- Pt₂Zn₃Zr₂ (space group C2/m): r²SCAN intraband plasma frequency 4.31 eV, v_F,rms 5.13 ×10⁵ m/s, interconnect figure of merit ρλ 14.8 ×10⁻¹⁶ Ω m², minimum plasma frequency 3.70 eV, highest plasma frequency ω_p in any direction 4.99 eV, figure of merit ρλ along the optimal transport axis 12.2 ×10⁻¹⁶ Ω m²
- Al₄La₃Pt₄ (space group Immm): r²SCAN intraband plasma frequency 3.36 eV, v_F,rms 4.51 ×10⁵ m/s, interconnect figure of merit ρλ 21.1 ×10⁻¹⁶ Ω m², minimum plasma frequency 2.82 eV, highest plasma frequency ω_p in any direction 3.99 eV, figure of merit ρλ along the optimal transport axis 15.6 ×10⁻¹⁶ Ω m²
- BiPd₈Te₂ (space group C2/m): r²SCAN intraband plasma frequency 3.34 eV, v_F,rms 4.35 ×10⁵ m/s, interconnect figure of merit ρλ 20.3 ×10⁻¹⁶ Ω m², minimum plasma frequency 2.83 eV, highest plasma frequency ω_p in any direction 3.58 eV, figure of merit ρλ along the optimal transport axis 17.9 ×10⁻¹⁶ Ω m²
- Al₂RhY (space group Cmcm): r²SCAN intraband plasma frequency 4.19 eV, v_F,rms 4.53 ×10⁵ m/s, interconnect figure of merit ρλ 13.6 ×10⁻¹⁶ Ω m², minimum plasma frequency 3.64 eV, highest plasma frequency ω_p in any direction 4.55 eV, figure of merit ρλ along the optimal transport axis 12.3 ×10⁻¹⁶ Ω m²
- BiGePt (space group P2₁3): r²SCAN intraband plasma frequency 2.76 eV, v_F,rms 3.74 ×10⁵ m/s, interconnect figure of merit ρλ 26.2 ×10⁻¹⁶ Ω m²
- RhPtZn (space group Pm): r²SCAN intraband plasma frequency 5.71 eV, v_F,rms 5.44 ×10⁵ m/s, interconnect figure of merit ρλ 8.63 ×10⁻¹⁶ Ω m², minimum plasma frequency 4.58 eV, highest plasma frequency ω_p in any direction 6.62 eV, figure of merit ρλ along the optimal transport axis 6.50 ×10⁻¹⁶ Ω m²
- AuFe₅Pt₄ (space group P4/mmm): r²SCAN intraband plasma frequency 6.50 eV, v_F,rms 5.98 ×10⁵ m/s, interconnect figure of merit ρλ 8.68 ×10⁻¹⁶ Ω m², minimum plasma frequency 5.88 eV, highest plasma frequency ω_p in any direction 6.79 eV, figure of merit ρλ along the optimal transport axis 7.24 ×10⁻¹⁶ Ω m²
- Fe₂NbTi (space group P4/mmm): r²SCAN intraband plasma frequency 5.01 eV, v_F,rms 3.83 ×10⁵ m/s, interconnect figure of merit ρλ 8.42 ×10⁻¹⁶ Ω m², minimum plasma frequency 4.94 eV, highest plasma frequency ω_p in any direction 5.04 eV, figure of merit ρλ along the optimal transport axis 8.36 ×10⁻¹⁶ Ω m²
- Ga₄MgSr₂Zn₃ (space group P4̄m2): r²SCAN intraband plasma frequency 5.58 eV, v_F,rms 8.07 ×10⁵ m/s, interconnect figure of merit ρλ 13.3 ×10⁻¹⁶ Ω m², minimum plasma frequency 5.25 eV, highest plasma frequency ω_p in any direction 5.74 eV, figure of merit ρλ along the optimal transport axis 12.3 ×10⁻¹⁶ Ω m²
- IrPdSi₂ (space group Pmc2₁): r²SCAN intraband plasma frequency 3.81 eV, v_F,rms 6.39 ×10⁵ m/s, interconnect figure of merit ρλ 23.3 ×10⁻¹⁶ Ω m², minimum plasma frequency 2.40 eV, highest plasma frequency ω_p in any direction 5.11 eV, figure of merit ρλ along the optimal transport axis 13.8 ×10⁻¹⁶ Ω m²
- Zr4CON2 (space group P2/m): r²SCAN intraband plasma frequency 5.48 eV, v_F,rms 7.10 ×10⁵ m/s, interconnect figure of merit ρλ 12.3 ×10⁻¹⁶ Ω m², minimum plasma frequency 4.08 eV, highest plasma frequency ω_p in any direction 6.41 eV, figure of merit ρλ along the optimal transport axis 9.38 ×10⁻¹⁶ Ω m²
- La3Ni4 (space group Immm): r²SCAN intraband plasma frequency 3.28 eV, v_F,rms 3.27 ×10⁵ m/s, interconnect figure of merit ρλ 16.1 ×10⁻¹⁶ Ω m², minimum plasma frequency 2.39 eV, highest plasma frequency ω_p in any direction 3.67 eV, figure of merit ρλ along the optimal transport axis 12.7 ×10⁻¹⁶ Ω m²
- Ge₂Ni₉Ta (space group P4/mmm): r²SCAN intraband plasma frequency 2.21 eV, v_F,rms 2.54 ×10⁵ m/s, interconnect figure of merit ρλ 27.3 ×10⁻¹⁶ Ω m², minimum plasma frequency 1.22 eV, highest plasma frequency ω_p in any direction 2.56 eV, figure of merit ρλ along the optimal transport axis 20.9 ×10⁻¹⁶ Ω m²
- Ca₂GeRh₂Si (space group P4mm): r²SCAN intraband plasma frequency 3.79 eV, v_F,rms 4.89 ×10⁵ m/s, interconnect figure of merit ρλ 17.3 ×10⁻¹⁶ Ω m², minimum plasma frequency 3.67 eV, highest plasma frequency ω_p in any direction 3.86 eV, figure of merit ρλ along the optimal transport axis 16.3 ×10⁻¹⁶ Ω m²
- Sr8InAl2 (space group Immm): r²SCAN intraband plasma frequency 1.45 eV, v_F,rms 2.84 ×10⁵ m/s, interconnect figure of merit ρλ 72.7 ×10⁻¹⁶ Ω m², minimum plasma frequency 1.20 eV, highest plasma frequency ω_p in any direction 1.60 eV, figure of merit ρλ along the optimal transport axis 57.9 ×10⁻¹⁶ Ω m²
- Ba₂Ga₄Pd₅ (space group Fmmm): r²SCAN intraband plasma frequency 2.51 eV, v_F,rms 3.14 ×10⁵ m/s, interconnect figure of merit ρλ 27.2 ×10⁻¹⁶ Ω m², minimum plasma frequency 2.21 eV, highest plasma frequency ω_p in any direction 2.93 eV, figure of merit ρλ along the optimal transport axis 20.9 ×10⁻¹⁶ Ω m²
- Ge₂IrLaZn (space group I4̄m2): r²SCAN intraband plasma frequency 3.19 eV, v_F,rms 3.98 ×10⁵ m/s, interconnect figure of merit ρλ 21.4 ×10⁻¹⁶ Ω m², minimum plasma frequency 3.03 eV, highest plasma frequency ω_p in any direction 3.48 eV, figure of merit ρλ along the optimal transport axis 19.8 ×10⁻¹⁶ Ω m²
- AuPd₄Sc (space group Cmmm): r²SCAN intraband plasma frequency 4.18 eV, v_F,rms 6.09 ×10⁵ m/s, interconnect figure of merit ρλ 18.8 ×10⁻¹⁶ Ω m², minimum plasma frequency 3.95 eV, highest plasma frequency ω_p in any direction 4.33 eV, figure of merit ρλ along the optimal transport axis 17.1 ×10⁻¹⁶ Ω m²
- Ga₃La₂Pt₄Rh (space group P4̄m2): r²SCAN intraband plasma frequency 2.95 eV, v_F,rms 3.02 ×10⁵ m/s, interconnect figure of merit ρλ 18.7 ×10⁻¹⁶ Ω m², minimum plasma frequency 2.51 eV, highest plasma frequency ω_p in any direction 3.15 eV, figure of merit ρλ along the optimal transport axis 16.8 ×10⁻¹⁶ Ω m²
- Co₂GaZr (space group P6₃/mmc): r²SCAN intraband plasma frequency 2.63 eV, v_F,rms 2.59 ×10⁵ m/s, interconnect figure of merit ρλ 19.9 ×10⁻¹⁶ Ω m², minimum plasma frequency 2.04 eV, highest plasma frequency ω_p in any direction 2.88 eV, figure of merit ρλ along the optimal transport axis 17.1 ×10⁻¹⁶ Ω m²
- AlCu₂MnSe₄ (space group I4̄2m): r²SCAN intraband plasma frequency 2.20 eV, v_F,rms 3.12 ×10⁵ m/s, interconnect figure of merit ρλ 35.2 ×10⁻¹⁶ Ω m², minimum plasma frequency 1.98 eV, highest plasma frequency ω_p in any direction 2.31 eV, figure of merit ρλ along the optimal transport axis 31.8 ×10⁻¹⁶ Ω m²
- GdRuCu (space group Imma): r²SCAN intraband plasma frequency 4.12 eV, v_F,rms 4.17 ×10⁵ m/s, interconnect figure of merit ρλ 12.7 ×10⁻¹⁶ Ω m², minimum plasma frequency 3.34 eV, highest plasma frequency ω_p in any direction 5.25 eV, figure of merit ρλ along the optimal transport axis 7.96 ×10⁻¹⁶ Ω m²
- Zr3Sn4Sb2 (space group C2): r²SCAN intraband plasma frequency 3.67 eV, v_F,rms 6.05 ×10⁵ m/s, interconnect figure of merit ρλ 24.8 ×10⁻¹⁶ Ω m², minimum plasma frequency 3.55 eV, highest plasma frequency ω_p in any direction 3.76 eV, figure of merit ρλ along the optimal transport axis 22.9 ×10⁻¹⁶ Ω m²
- WGa12Al6 (space group R-3): r²SCAN intraband plasma frequency 4.76 eV, v_F,rms 6.95 ×10⁵ m/s, interconnect figure of merit ρλ 16.0 ×10⁻¹⁶ Ω m², minimum plasma frequency 4.61 eV, highest plasma frequency ω_p in any direction 4.83 eV, figure of merit ρλ along the optimal transport axis 15.5 ×10⁻¹⁶ Ω m²